Pd2Ca2Sb [Fdd2, orthorhombic], slab: large; RPBE (remark: −1.53 eV and −1.84 eV on other faces); DFT-RPBE OH adsorption energy: -2.20 eV
Au3Lu [Pmmn, orthorhombic]; RPBE (remark: −1.04 eV on another face); DFT-RPBE OH adsorption energy: -0.53 eV
Zn9Pt2La(110) surface [I4_1/amd, tetragonal]; RPBE; DFT-RPBE OH adsorption energy: -1.15 eV; DFT-RPBE adsorption energy E_ads of Cl: -1.78 eV; Cl adsorption energy minus OH adsorption energy (RPBE): -0.628 eV
Pd5B(010) surface [P2_1/c, monoclinic]; RPBE; DFT-RPBE OH adsorption energy: -0.14 eV
chalcopyrite copper indium selenide(110) surface [I-42d, tetragonal]; RPBE; DFT-RPBE OH adsorption energy: 0.60 eV; DFT-RPBE OOH adsorption energy: 3.98 eV; OH adsorption energy minus OOH adsorption energy using the RPBE functional: -3.383 eV
AlMn6Si(100) surface [P4/mmm, tetragonal]; RPBE; DFT-RPBE OH adsorption energy: -1.32 eV
L10 FePd [P4/mmm], (101) surface; RPBE; DFT-RPBE OH adsorption energy: -0.30 eV
CoTa2(211) surface [I4/mcm, tetragonal]; RPBE; DFT-RPBE OH adsorption energy: -1.40 eV
Zn6Au4La(20-21) surface [P-6m2, hexagonal]; RPBE; DFT-RPBE OH adsorption energy: -1.05 eV; DFT-RPBE adsorption energy E_ads of Cl: -1.68 eV; Cl adsorption energy minus OH adsorption energy (RPBE): -0.629 eV
B1 indium(II) selenide(111) surface; RPBE; DFT-RPBE OH adsorption energy: 0.05 eV
Zn3Gd(001) surface [Pnma, orthorhombic]; RPBE; DFT-RPBE OH adsorption energy: -1.40 eV; DFT-RPBE adsorption energy E_ads of Cl: -2.23 eV; Cl adsorption energy minus OH adsorption energy (RPBE): -0.831 eV
Ta5Nb2 [I4/mmm]; RPBE; DFT-RPBE OH adsorption energy: -1.462 eV; H adsorption energy minus OH adsorption energy (RPBE): 0.92 eV